When tetragonal LaRhPdSbAs (P4/nmm, #129) is calculated with GGA-PBEsol, the B0 is 127 GPa.